Simulation summary

At the r2SCAN level, hexagonal CaNi2Zn3 [P6/mmm, No. 191] (geometry optimized at the r²SCAN level) shows a v_F (Fermi-surface average) of 5.32 ×10⁵ m/s.
At the PBEsol level, β-TiCu4 (r²SCAN geometry, b < a < c setting) shows a v_F (Fermi-surface average) of 3.43 ×10⁵ m/s.
At the PBEsol level, tetragonal Nb5Ge3 [I4/mcm, No. 140] (geometry optimized at the r²SCAN level) shows a v_F (Fermi-surface average) of 3.48 ×10⁵ m/s.
At the LAK level, TiNi2Cu [Pmmn] (r2SCAN structure, axes a < c < b) shows a v_F (Fermi-surface average) of 4.22 ×10⁵ m/s.
At the HSE06 level, L12 Pd3Sn [Pm-3m] (r2SCAN structure) shows a v_F (Fermi-surface average) of 6.05 ×10⁵ m/s.
According to PBEsol, Ru9Zn7Sb8 [Fm-3m] (r2SCAN structure) has a v_F (Fermi-surface average) of 2.86 ×10⁵ m/s.
According to PBEsol, BaNi2Al9 [P6/mmm] (r2SCAN structure) has a v_F (Fermi-surface average) of 6.08 ×10⁵ m/s.
According to r2SCAN, hexagonal La3HfSb5 [P63/mcm, No. 193] (geometry optimized at the r²SCAN level) (remark: without dispersion, so weakly bound layers or chains may lie too far apart) has a v_F (Fermi-surface average) of 7.45 ×10⁵ m/s.